Simulation summary

- a-InGaZnO (In:Ga:Zn = 1:2:1), O atom (bonded to 2 Ga and 1 Zn at 1.82 to 2.01 Å), pristine, quenched model 1: r²SCAN (remark: such values missed their lab check; a learned potential made the glass) C_Q (e²qQ/h) of ¹⁷O 4.89 MHz, EFG asymmetry parameter η 0.46
- C in place of one Co atom 0.2 Å below the Al/Co-terminated CoAl(110) surface, C relaxes off the site: rev-vdW-DF2 height of the carbon atom over the uppermost atoms of the pristine surface -0.86 angstrom, distance of C from the ideal lattice position 1.98 angstrom, distance between C and the closest Co atom 1.82 angstrom, distance between C and the closest Al atom 1.96 angstrom, QTAIM charge of C -1.52 e, largest atomic displacement in the host lattice 0.85 angstrom
- N<sub>4</sub>Si<sub>3</sub>, recoil event initiated on the nitrogen sublattice, β-Si<sub>3</sub>N<sub>4</sub> type, primary knock-on atom on a 3-fold axis with 3 bonds to Si, simulation cell of 182 atoms at 0 K, initial velocity along [-0.17 -0.01 0.19 -1], at 70° to the vector to a bonded neighbour, aimed 1.2 Å off the N atom 3.8 Å ahead: r2SCAN molecular dynamics (remark: not checked against measurements) displacement threshold T<sub>d</sub> for residual damage of any type 15.0 eV, minimum recoil energy to create a vacancy–interstitial pair of either the recoiling atom or another atom 15.0 eV
- the gas-phase dissociative electron attachment e⁻ + GeH(OMe)3 → Ge(OMe)3⁻ + H: PBE0-D3(BJ)//ωB97X-D3(BJ) (remark: not checked against measurements) thermochemical threshold at 0 K 0.88 eV
- freestanding (100) film of orthorhombic TiO<sub>2</sub> (brookite, space group Pbca) with a thickness of 6 cation layers, top and bottom surfaces each with 1 HF added per 28 Å², Miller indices of the 9.2 × 5.4 × 5.1 Å cell: one-shot HSE06 on r2SCAN+rVV10 orbitals and geometries (remark: this method missed its lab check; sensitive to the arrangement of H; the k-mesh can miss a band edge) ionization energy from the bulk VBM averaged over both surfaces 8.89 eV
- gas-phase dissociative ionization e⁻ + c-C4F8 → c-C4F7⁺ + F + 2 e⁻, parent molecule: octafluorocyclobutane: B2GP-PLYP-D3(BJ)//ωB97X-D3(BJ) (remark: this method's mean absolute error is over its lab check's limit) thermochemical threshold at 0 K 14.94 eV
- gaseous Cu(OH), name: hydroxocopper: binary-encounter-Bethe (BEB) theory on Hartree-Fock orbitals with an ωB97M-V threshold (remark: not checked against measurements; Hartree-Fock's electronic state may differ from DFT's) total ionisation cross section σ<sub>ion</sub> for 70 eV electrons 5.14 Å², total ionisation cross section σ<sub>ion</sub> for 100 eV electrons 5.41 Å², total ionisation cross section σ<sub>ion</sub> for 200 eV electrons 5.08 Å², total ionisation cross section σ<sub>ion</sub> for 500 eV electrons 3.57 Å², total ionisation cross section σ<sub>ion</sub> for 1000 eV electrons 2.36 Å²
- AlSb, substitutional gallium impurity at the aluminum site, charge state 0, 1×10²⁰ defects per cm³: HSE06 (partly with r2SCAN force constants) + T-matrix and Boltzmann transport (remark: the same calculation in r2SCAN missed its lab check) drop in κ<sub>lat</sub> at room temperature 28 %, increase in thermal resistivity at room temperature 5.7 m K/kW
- interstitial H in a stack of amorphous SiO2 between Mo(110) electrodes with 1.8 more O per nm², 3.8 Å inside the electrode from interface 1, 8.9×10¹³ per cm²: HSE06 (remark: one site in one model; includes a wider rearrangement of the stack; not checked against measurements) E<sub>form</sub> (E<sub>F</sub> = electrode Fermi level, μ referenced to molecular H<sub>2</sub>) 0.26 eV
- isolated neutral Si–Mo diatomic system, collision: head-on, energy: CM frame, electronic state: lowest found: scalar-relativistic LDA (remark: not checked against measurements) distance of closest approach at 1 eV 1.678 angstrom, distance of closest approach at 3 eV 1.612 angstrom, distance of closest approach at 10 eV 1.460 angstrom, distance of closest approach at 30 eV 1.258 angstrom, distance of closest approach at 100 eV 1.002 angstrom, distance of closest approach at 300 eV 0.756 angstrom
- alpha-Al<sub>2</sub>O<sub>3</sub> (R-3c, no. 167), substitutional fluorine impurity at the oxygen site, charge state -1, F relaxed off-center, resembling an interstitial–vacancy pair: HSE06 4th shortest F···Al contact distance among Al atoms adjacent to F or to its initial position 2.89 angstrom, radial force constant for the 4th shortest F–Al contact (counting Al atoms neighbouring F or its unrelaxed site) 0.7 eV/Å²
- amorphous SiC:H with a hydrogen content of 42 at.% (simulation cell Si<sub>40</sub>C<sub>44</sub>H<sub>60</sub>), one CO2 molecule, at the limiting aperture of a single model cell, centered 1.73 Å from the closest atom of the undeformed glass, with a nearest contact of 2.02 Å from diffusant O to network H: r2SCAN on r2SCAN+rVV10 geometries (remark: not checked against measurements; the glass is a bond-switching model; for the intact gas, which may also react with the glass) permeation barrier (highest point on the lowest-barrier path through the glass, relative to the free gas) 1.44 eV, overall diffusion barrier along the optimal minimum-energy path (MEP) through the glass, referenced to the lowest-energy site 1.31 eV
- reaction H<sub>2</sub>O* + I* → HI* + OH* on the Mo(111) surface: RPBE//rev-vdW-DF2 (remark: not checked against measurements) Δ<sub>r</sub>E for separately adsorbed species 1.52 eV
- Si dangling bond (backed by two Si and one O) near the interface of SiO2 on Si(001) (model 3), 0.7 Å into the Si from interface 2, total charge 0, reaction: Si-H → bare Si + H in a nearby bond: RPBE (remark: one path at one site in one model; the same calculation in HSE06 missed its lab check) activation energy of the forward reaction 2.67 eV, reverse activation energy 0.67 eV, energy change of the reaction (products minus reactants) 2.00 eV
- SiO2 on the polar faces of 4H-SiC (model 3), C atom (bonded to 1 H at 1.10 Å and 3 Si at 1.86 to 1.87 Å; 0.8 Å into the 4H-SiC from the interface at the C face (000-1) of 4H-SiC) in a stack: r2SCAN ΔSCF on HSE06 geometries (remark: atoms' shifts narrowly missed their lab check; one small model of the interface) ΔBE(C 1s) vs. the 4H-SiC interior mean 0.30 eV
- low-density non-crystalline InGaZnO<sub>4</sub> (mass density 4.75 g/cm³), In atom (bonded to 5 O at 2.02 to 2.38 Å), pristine, quenched model 3: LAK on r2SCAN geometries (remark: such values missed their lab check, which had only other elements; a learned potential made the glass) ¹¹⁵In NMR quadrupolar coupling parameter C_Q -362 MHz
- rutile F<sub>2</sub>Mg (P4<sub>2</sub>/mnm, no. 136), substitutional indium impurity at the magnesium site, using elemental reference phases for the atomic chemical potentials: r2SCAN with HSE06 band edges (remark: not checked against measurements) formation energy (E<sub>F</sub> = E<sub>g</sub>/2) 3.95 eV, favoured charge state with the Fermi energy at the middle of the band gap 1 e
- gas-phase dissociative electron attachment e⁻ + CH2tBu → tBu⁻ + CH2, parent molecule: neopentyl radical: r2SCAN-D4//ωB97X-D3(BJ) (remark: not checked against measurements) thermochemical threshold at 0 K 3.94 eV
- β-Ga2O3 (C2/m) with Al on 1.67% of the Ga sites (6.3×10²⁰ cm⁻³), periodic array of neutral dopants, site beside 6 O, at the undoped r2SCAN lattice, site symmetry m, no spin-orbit coupling: TASK on r2SCAN geometries (remark: the same calculation in HSE06 missed its lab check; another form is close in energy, and other methods may prefer it) calculated E<sub>g</sub>(doped) − E<sub>g</sub>(undoped), taken between host-like band edges 0.010 eV
- α-cristobalite SiO<sub>2</sub>(101) with a single-silanol density of 4.9 nm⁻², band of the symmetric N-C stretch of CH3 bonded to N (mixed with the rock of CH3 bonded to N; one mode per cell) at the reacting site after the step O-Hf(C5H5)(NMe2)2* → O-HfH(C5H5)(NMe2)* + MeN=CH2 (earlier: HfCp(NMe2)3 binds at O-H and loses NMe2 as HNMe2), cell area 1.6 nm²: r2SCAN+rVV10 (remark: the product may have lower forms) mean bond length ⟨r⟩ of the stretching bonds 1.456 angstrom, axial component of the bond's Cartesian interatomic force constant 19.4 eV/Å², proportion of the band due to the named motion 53 %
- gas-phase reaction CH3N(CH3)CHO → HN(CH3)2 + CO: transition-state theory on ωB97M-V//PBE0-D3(BJ) with Lindemann falloff (remark: this method missed its lab check on main-group rates) log10 of the rate coefficient in s⁻¹ at 300 °C with N<sub>2</sub> as bath gas at 100 Pa -16.8
- cleavage of Al(CH<sub>3</sub>)ClF* into AlClF* and CH<sub>3</sub>* on γ-TiAl(110) terminated by Al: r2SCAN+rVV10//rev-vdW-DF2 (remark: the same calculation in rev-vdW-DF2 missed its lab check; the slab's lower magnetic state isn't used) transition-state energy relative to the adsorbed reactant 0.64 eV, apparent activation energy relative to the gas-phase reactant -1.38 eV
- a-InGaZnO (In:Ga:Zn = 1:1:2), In atom (bonded to 5 O at 2.07 to 2.25 Å), pristine, quenched model 6: r²SCAN (remark: such values missed their lab check, which had only other elements; a learned potential made the glass; the sign means little, as η is near 1) ¹¹⁵In NMR quadrupolar coupling parameter C_Q 212 MHz, EFG asymmetry parameter η 0.97
- gaseous Nb(SH), name: (sulfanyl)niobium: r2SCAN-D4//ωB97X-D3(BJ) (remark: not checked against measurements) vertical ionization potential 7.15 eV, adiabatic ionization energy 7.13 eV, electron affinity (vertical) 0.67 eV